Calculated properties

Task: estimate the HISS result for Hf2Cu2SnSiAs2 in P-4m2.
Answer: computed E_gap 0.00 eV

Task: estimate the PBEsol result for Mg2SnTe4 in I-42m (remark: doubtful).
Answer: static εr 10.6

Q: What does AM05 give for Zr2PtNiSi4 in Pm (remark: doubtful: it includes the strain energy of another functional's geometry)?
A: The ΔEf is -0.59 eV per atom.

Task: estimate the r²SCAN+rVV10 result for FePS4 in C2/m.
Answer: average distance from the S site to its 3 nearest neighbors 2.260 Å

Q: What does SevenNet-0 (machine-learned potential) give for Ba2RuZnO6 in Fm-3m (remark: not the ground state)?
A: The bulk modulus B0 is 119 GPa.

Q: What does PBEsol give for Mn3CoPtNi5 in Pm?
A: The average distance from the Mn site to its 12 nearest neighbors is 2.533 Å.

Q: What does PBEsol give for Ba2C3 in Pnnm?
A: The harmonic mean of the directional hole effective masses is 0.973 m₀.

Q: What does r²SCAN+SOC give for C6H6S6 in P21/c (remark: doubtful: it includes the strain energy of another functional's geometry)?
A: The ΔEf is 0.07 eV per atom.

Task: estimate the HSE06 result for Y2Ni2Zn in Immm (under +1.5% shear between [100] and [010]).
Answer: electronic DOS in a window of about ±0.2 eV centered on the Fermi energy 0.492 states/eV per atom, strain energy Es 0.648 meV/atom and shear stress 0.746 GPa

Q: What does PBEsol give for TaMnNiRh in I-4m2 (ε_[001] = -0.75%, uniaxial)?
A: The electronic DOS in a window of about ±0.4 eV centered on the Fermi energy is 0.837 states/eV per atom, the largest on-site spin moment is 2.417 μ_B, the strain energy Es is 0.674 meV/atom and the uniaxial normal stress (compression negative) is -1.884 GPa.

Q: What does LDA give for Sr2IrRhZn4 in Amm2?
A: The electronic DOS in a window of about ±0.2 eV centered on the Fermi energy is 0.499 states/eV per atom.

Q: What does PBEsol give for NbV5 in Cmmm (-1% equibiaxial strain in (001))?
A: The electronic DOS in a window of about ±0.2 eV centered on the Fermi energy is 1.667 states/eV per atom, the strain energy Es is 2.445 meV/atom and the mean biaxial stress (tension positive) is -2.911 GPa.